At the r2SCAN level, a Li-for-C substitution (Li_C) in 4H-silicon carbide (4H, Li_C(k), q = -1, Li atom relaxed off-site, akin to an Li_i–vacancy complex) shows an on-site IFC of Li (softest axis) of 5.9 eV/Å², a middle eigenvalue of the on-site force-constant matrix of Li of 11.8 eV/Å² and an on-site force constant of Li along the stiffest direction of 11.8 eV/Å².